Simulation summary

Crystal	Space group	System	Functional	Remark	Result
BaRu2O6	Pbam, No. 55	-	vdW-DF-cx	doubtful: it includes the strain energy of another functional's geometry	formation enthalpy -1.6 eV/atom
W2Mo2GeSi7	Cm, No. 8	neutral Si vacancy defect (Vac_Si) (next to 2 Mo, 5 Si and 3 W), pure-element reservoirs, 36-atom supercell	HSE06	doubtful: it includes the strain energy of another functional's geometry	formation energy 3.4 eV
Mg3Ga2Al	-	slab model of the (010) surface, approximately 7 Å in thickness, {001}-oriented in the parent tetragonal frame, indium in place of the outermost magnesium	HSE06	doubtful	mean density of states in a window of roughly ±0.2 eV centred on E_F 0.361 states/eV per atom
GeSH2	Cm, No. 8	neutral S on the Ge site (S_Ge), pure-element reservoirs, 36-atom supercell	HSE06	doubtful: it includes the strain energy of another functional's geometry	formation energy 2.5 eV
MgCdSSe	Pmn21, No. 31	(100) slab, slab thickness = 10.4 Å	rev-vdW-DF2	-	VBM depth below vacuum 6.2 eV
Cu2GeS3 (copper germanium sulfide)	Imm2, No. 44	substitutional Se impurity at the Ge site (Se_Ge), substituted fraction x = 1/5	PBEsol	doubtful: the average over energy may be far from the value at the Fermi level itself, and can even change the other way	mean density of states in a window of roughly ±0.4 eV centred on E_F 0.195 states/eV per atom
Ca2IrO4	Cmmm	neutral Ca vacancy, 28-atom cell, from the pure elements	r2SCAN	-	formation energy 6.5 eV
Ni6SnTeSe	I4mm, No. 107	(100) slab, slab thickness = 7.4 Å	HSEsol	-	E_vac − E_F 4.7 eV
AsP3	R3m, No. 160	neutral As vacancy defect (Vac_As), As-rich case, periodic cell with 64 atoms	HSE06+D3(BJ)	doubtful: it includes the strain energy of another functional's geometry	formation energy 2.7 eV
Cd2HgZnS4	Pm, No. 6	substitutional In impurity at the Hg site (In_Hg), substituted fraction x = 1/4	r2SCAN	-	lattice parameter a 6.721 angstrom; b lattice parameter 4.074 angstrom; unit-cell edge length c 7.074 angstrom; ⟨d⟩ from the doped site to its 4 NNs 2.504 angstrom; relative change in volume per atom 1.076 %
Cd4Hg3Te7	P1	neutral Hg vacancy (site 3 of 3), 28-atom cell, from the pure elements	HSE06	doubtful: it includes the strain energy of another functional's geometry	formation energy 2.6 eV
Na2LaSbTe4	P2/m, No. 10	neutral La on the Sb site (La_Sb), supercell size: 32 atoms	DD-r2SCANH	-	calculated largest energy gap near the Fermi level 2.022 eV; calculated occupied-unoccupied gap 2.022 eV